Computed values

[r2SCAN] Sc2Ir3Al9 in C2/c, No. 15: mean linear thermal expansion coefficient at room temperature within the full quasi-harmonic approximation (r2SCAN) = 8.6 ppm/K, r²SCAN fraction of the positive part of CTE(300 K) compensated by modes with γi < 0 = 0.00 %
[r2SCAN] CsPaO3 in Pm-3m: mean linear thermal expansion coefficient at room temperature within the full quasi-harmonic approximation (r2SCAN) = 9.7 ppm/K, r²SCAN fraction of the positive part of CTE(300 K) compensated by modes with γi < 0 = 5 %
[r2SCAN] BeGaAlGeN4 in I-4, No. 82: mean linear thermal expansion coefficient at room temperature within the full quasi-harmonic approximation (r2SCAN) = 3.8 ppm/K, r²SCAN fraction of the positive part of CTE(300 K) compensated by modes with γi < 0 = 1 %
[r2SCAN] B33 TiNi in Cmcm, No. 63: mean linear thermal expansion coefficient at room temperature within the full quasi-harmonic approximation (r2SCAN) = 10.4 ppm/K, r²SCAN fraction of the positive part of CTE(300 K) compensated by modes with γi < 0 = 0.00 % [experiment: TiNi (austenite, Pm-3m): linear thermal expansion coefficient 11.3 10⁻⁶/K (typical value for wire)]
[r2SCAN] Y3ReO7 in C222_1, No. 20: mean linear thermal expansion coefficient at room temperature within the full quasi-harmonic approximation (r2SCAN) = 3.4 ppm/K, r²SCAN fraction of the positive part of CTE(300 K) compensated by modes with γi < 0 = 37 %
[r2SCAN] K2LaSb3O10 in P23, No. 195: mean linear thermal expansion coefficient at room temperature within the full quasi-harmonic approximation (r2SCAN) = 7.9 ppm/K, r²SCAN fraction of the positive part of CTE(300 K) compensated by modes with γi < 0 = 0.00 %
[r2SCAN] Na2GeO3 in Cmc2_1, No. 36: mean linear thermal expansion coefficient at room temperature within the full quasi-harmonic approximation (r2SCAN) = 17.5 ppm/K, r²SCAN fraction of the positive part of CTE(300 K) compensated by modes with γi < 0 = 4 %
[r2SCAN] MgBe2N2 in P-3m1, No. 164: mean linear thermal expansion coefficient at room temperature within the full quasi-harmonic approximation (r2SCAN) = 8.3 ppm/K, r²SCAN fraction of the positive part of CTE(300 K) compensated by modes with γi < 0 = 0.00 %, lowest linear thermal expansion coefficient in any direction at room temperature (r2SCAN) = 7.9 ppm/K, maximum directional CTE α_max (r2SCAN, 300 K) = 8.4 ppm/K
[r2SCAN] LiRhAl2 in Cmcm, No. 63: mean linear thermal expansion coefficient at room temperature within the full quasi-harmonic approximation (r2SCAN) = 13.5 ppm/K, r²SCAN fraction of the positive part of CTE(300 K) compensated by modes with γi < 0 = 0.00 %
[r2SCAN] Y2Cu5Be2Al3 in C2/m, No. 12: mean linear thermal expansion coefficient at room temperature within the full quasi-harmonic approximation (r2SCAN) = 13.1 ppm/K, r²SCAN fraction of the positive part of CTE(300 K) compensated by modes with γi < 0 = 0.00 %
[r2SCAN] RbCu2Ga3O6 in R-3m, No. 166: mean linear thermal expansion coefficient at room temperature within the full quasi-harmonic approximation (r2SCAN) = 9.3 ppm/K, r²SCAN fraction of the positive part of CTE(300 K) compensated by modes with γi < 0 = 1 %, lowest linear thermal expansion coefficient in any direction at room temperature (r2SCAN) = 8.4 ppm/K, maximum directional CTE α_max (r2SCAN, 300 K) = 9.2 ppm/K
[r2SCAN] Hf8In4N5 in R-3m, No. 166: mean linear thermal expansion coefficient at room temperature within the full quasi-harmonic approximation (r2SCAN) = 8.6 ppm/K, r²SCAN fraction of the positive part of CTE(300 K) compensated by modes with γi < 0 = 0.00 %
[r2SCAN] chalcopyrite MgSiAs2: mean linear thermal expansion coefficient at room temperature within the full quasi-harmonic approximation (r2SCAN) = 5.1 ppm/K, r²SCAN fraction of the positive part of CTE(300 K) compensated by modes with γi < 0 = 21 %, lowest linear thermal expansion coefficient in any direction at room temperature (r2SCAN) = -2.8 ppm/K, maximum directional CTE α_max (r2SCAN, 300 K) = 8.9 ppm/K
[r2SCAN] LiAl3 in P6_3/mmc, No. 194: mean linear thermal expansion coefficient at room temperature within the full quasi-harmonic approximation (r2SCAN) = 21.7 ppm/K, r²SCAN fraction of the positive part of CTE(300 K) compensated by modes with γi < 0 = 0.00 %
[r2SCAN] Ca2PbZrO6 in P-1, No. 2: mean linear thermal expansion coefficient at room temperature within the full quasi-harmonic approximation (r2SCAN) = 8.0 ppm/K, r²SCAN fraction of the positive part of CTE(300 K) compensated by modes with γi < 0 = 0.00 %
[r2SCAN] CaGe2O5 in C2/c, No. 15: mean linear thermal expansion coefficient at room temperature within the full quasi-harmonic approximation (r2SCAN) = 8.9 ppm/K, r²SCAN fraction of the positive part of CTE(300 K) compensated by modes with γi < 0 = 0.00 %
[r2SCAN] Ti4W8Au3 in I4/mmm, No. 139: mean linear thermal expansion coefficient at room temperature within the full quasi-harmonic approximation (r2SCAN) = 7.1 ppm/K, r²SCAN fraction of the positive part of CTE(300 K) compensated by modes with γi < 0 = 1 %
[r2SCAN] DyPaO4 in I41/amd: mean linear thermal expansion coefficient at room temperature within the full quasi-harmonic approximation (r2SCAN) = 9.7 ppm/K, r²SCAN fraction of the positive part of CTE(300 K) compensated by modes with γi < 0 = 0.00 %